According to HSE06, Cu2ZnGeTe4 [I-4] has a theoretical least direct gap of 0.75 eV.

According to r2SCAN, Ag5Au2 [C2/c] has a shear modulus of 30 GPa and a Young's modulus of 83 GPa.

According to r2SCAN, ZrW2O8 [P213] (remark: with most of the surface rearranged) has an elongation of the equilibrium shape of 1, a flatness of the equilibrium shape of 1, a share of the equilibrium shape on its main form of face of 39 %, a mean surface energy of the equilibrium shape of 0.62 J/m², a formation energy of a 5 nm particle of -2.569 eV per atom and a sphericity of the equilibrium shape of 0.95.

At the HSE06 level, SrBe2N2 [I4/mcm] shows a net magnetic moment of 0.00 μB per atom.

At the r2SCAN level, the (061) surface of LaNi2Si [Cmcm] (no spin) shows a work function of 3.48 eV.

According to r2SCAN, against HSE06's band edges, a Cu(Hg) center in AgAlHg2S4 [I-42m] has a defect's donor level, below the conduction-band bottom of 1.53 eV, a defect's acceptor level, above the valence-band top of 0.82 eV and a defect's deepest level, from the nearer band edge of 0.74 eV.

According to HSE06, HgCdO2 [C2/m] (carriers: both) has a hole mass in HSE06, in the lightest direction of 0.91 mₑ, a hole mass in HSE06, in the heaviest direction of 3.47 mₑ, an assured density-of-states mass of the holes in HSE06 of 1.70 mₑ, a complexity factor of the holes in HSE06 of 3.7, an assured complexity factor of the holes in HSE06 of 2.0 and a least vertical distance from the holes' band to the next, near its edge, in HSE06 of 0.08 eV.

At the r2SCAN+rVV10 level, an In5Sb3SnTe(2 -1 0) slab [P1] shows a surface energy of 0.54 J/m².

According to r2SCANh, Mg15O48Sn16Zn [R3] has a formation energy of -2.27 eV per atom.

At the r2SCAN level, barium yttrium oxide (BaY2O4) [Pnma] shows a volume of 15.6 Å³ per atom.

At the r2SCAN level, a Cu7Ga8LiO16(-1 1 1) slab [P1] (remark: may be polar) shows a surface energy of 0.82 J/m².

According to r2SCAN+U, Cs3Cu4O32PbS8 [P1] has a shear modulus of 17 GPa and a Young's modulus of 43 GPa.

At the r2SCAN+rVV10 level, pyrochlore In2Ir2O7 shows a theoretical band gap of 0.00 eV.

At the r2SCAN level, B16GaPt15 [Cm] shows a shear modulus of 67 GPa and a Young's modulus of 180 GPa.

At the r2SCAN level, the (100) surface of sulvanite Cu3VS4 [P-43m] (remark: may be polar) shows a surface energy of 0.72 J/m².

According to r2SCAN (on a learned potential's structures, which DFT didn't relax again where its forces were small, with any size correction from that potential's own relaxations), Tm2MgTiO6 [P21/c] has a migration barrier for interstitial H in all three directions of 0.71 eV.